Calculated properties

Task: estimate the DD-RSH-CAM result for an interstitial Cr atom in cubic CeO2 (remark: this charge state isn't settled).
Answer: shortest Cr–O bond length, q = +6 1.81 Å, shortest Cr–O bond length, q = +5 1.69 Å, shortest Cr–O bond length, q = +4 1.80 Å, shortest Cr–O bond length, q = +3 1.97 Å and shortest Cr–O bond length, q = +2 2.20 Å

Q: What does r2SCAN+rVV10 give for gadolinium-doped Hf0.5Zr0.5O2 in the polar Pca2_1 phase, Gd on 6.25% of cation sites with compensating V_O on 1.56% of O sites (uniform switching through the tetragonal structure, (111) film, ε_biax = -1%, one quasirandom Hf15Zr15Gd2O63 cell) (remark: not checked against measurements; the tetragonal structure is distorted)?
A: The barrier height for polarization switching is 53.5 meV per formula unit, the ΔE between final and initial polarization states, E_final − E_initial, with dopants kept on their original sites is 25.0 meV per formula unit, the spontaneous polarisation along c, taken as half the switched charge is 50.6 μC/cm² and the spontaneous polarisation normal to the film surface, P_s,⊥ is 29.8 μC/cm².